Hf6CoRu5 [Immm, no. 71] by r²SCAN → atomic volume 17 A^3/atom
CsLiPuBr5 [C2/c, no. 15] by r²SCAN+U → atomic volume 39 A^3/atom
Rb6Au2OCl2 [C2/m, no. 12] by r²SCAN+rVV10 → atomic volume 38 A^3/atom
Ca2Zn3Si [Fmmm, no. 69] by r²SCAN → atomic volume 21 A^3/atom
Sc2MgCo2 [Immm] by r²SCAN → atomic volume 17 A^3/atom
Nb6VNi [I4/mmm, no. 139] by r²SCAN → atomic volume 17 A^3/atom
BaCa3(CO3)4 [R32] by r²SCAN → atomic volume 13 A^3/atom
Rb2MnSnBr6 [Fm-3m] by r²SCAN+U+rVV10 → atomic volume 34 A^3/atom